DFT results

transition-state theory on optB88-vdW//r2SCAN+rVV10 run on bare molybdenum(110), reaction Mo(C6H6)2 → C12H11Mo* + H* (by C-H scission), 10 Pa gas pressure, 1.12 nm² cell (remark: r2SCAN+rVV10 missed its lab check on sticking probabilities; crowded by its periodic images; the adsorbed molecule has a nearly broken bond) finished: Arrhenius activation energy of the reaction from the adsorbed state (250 °C) = 1.03 eV, log10 of the rate constant of the reaction from the adsorbed state in s⁻¹ (250 °C) = 3.3
r2SCAN+rVV10 run on one Rh atom on free-standing monolayer 1H-WS2 with O in place of one S of the upper face, at the transition state for passing through finished: shortest Rh-W distance = 2.32 Å, deformation energy of the sheet = 7.52 eV